Calculated properties

LAK on r2SCAN geometries run on InGaZnO4 in the R3m structure with 25% Tl occupancy of the Zn positions (dopant density 3.1×10²¹ cm⁻³), layered Ga/Zn ordering, periodically repeated neutral impurities, r2SCAN lattice of the pure host crystal, spin-orbit coupling not included (remark: not checked against measurements; its carriers are neither clearly free nor bound) finished: mean energy of the Tl s level in the conduction band (above the valence band edge) = 3.03 eV, bottom of the Tl s level in the conduction band (above the valence band edge) = 2.46 eV, top of the Tl s level in the conduction band (above the valence band edge) = 3.31 eV, filling of the Tl s level in the conduction band = 39 %, share on Tl of the Tl s level in the conduction band = 36 %